optB88-vdW gives NbWS₂Se₂ (P-6m2, no. 187) (+1.5% uniaxial strain along [11-20]) a DOS near E_F (about ±0.2 eV) of 0.462 states/eV per atom. LDA gives LiMgGa₂Ge₂ (P3m1, no. 156) (+4.5% shear strain between [0001] and [1-100]) a DOS near E_F (about ±0.2 eV) of 0.295 states/eV per atom. PBEsol gives Sb2GaP3 (P3m1) (on the lattice of In2GaP3) a DOS near E_F (about ±0.2 eV) of 0.484 states/eV per atom. vdW-DF-C09 gives AuCu3-type ScIn3 (Pm-3m) a DOS near E_F (about ±0.2 eV) of 0.510 states/eV per atom and a mean Fermi speed of 5.818 10⁵ m/s. PBEsol gives FeCoB₂ (P2₁/m, no. 11) (-2% biaxial strain in the (100) plane) a DOS near E_F (about ±0.2 eV) of 0.634 states/eV per atom, a spin polarisation in the vicinity of the Fermi level of -68.37 %, a maximum local spin moment of 0.967 μB, a strain energy E_s of 9.894 meV atom⁻¹ and a mean biaxial stress (tension positive) of -10.64 GPa. PBEsol gives Ta₂NbRu₃ (P4/mmm, no. 123) (+2.25% shear strain between [100] and [001]) a DOS near E_F (about ±0.2 eV) of 0.760 states/eV per atom, a strain energy E_s of 2.003 meV atom⁻¹ and a shear stress of 1.792 GPa. LDA gives MnNiAg2 (P4/mmm) (on the lattice of MnNiZn2) a DOS near E_F (about ±0.2 eV) of 0.816 states/eV per atom, a mean Fermi speed of 3.533 10⁵ m/s and a maximum local spin moment of 2.604 μB. PBEsol predicts that Li₂Si (R-3m, no. 166) (-1% uniaxial strain along [0001]) has a DOS near E_F (about ±0.2 eV) of 0.185 states/eV per atom, a strain energy E_s of 0.485 meV atom⁻¹ and a uniaxial tensile stress (negative in compression) of -1.027 GPa. LDA predicts that PtCo₃Ti₂Si₂ (Pm, no. 6) has a DOS near E_F (about ±0.2 eV) of 0.781 states/eV per atom. PBEsol gives ZrNbMo₂N₄ (P2/m, no. 10) a DOS near E_F (about ±0.2 eV) of 0.320 states/eV per atom, a polycrystalline shear modulus in the Voigt-Reuss-Hill approximation of 217.2 GPa and an E_VRH of 534.3 GPa. PBEsol gives ScP₂ (P6/mmm, no. 191) a DOS near E_F (about ±0.2 eV) of 0.484 states/eV per atom, a mean Fermi speed of 8.121 10⁵ m/s, an intraband plasma frequency ω_p (isotropic average) of 7.606 eV, an intraband plasma energy for polarisation parallel to the basal plane of 8.498 eV, a Drude plasma energy ħω_p along the c axis of 5.397 eV and a ⟨ρλ⟩ (orientational average) of 7.682 10⁻¹⁶ Ω m². PBE predicts that MgZr2N3Br (P4/mmm) has a DOS near E_F (about ±0.2 eV) of 0.176 states/eV per atom.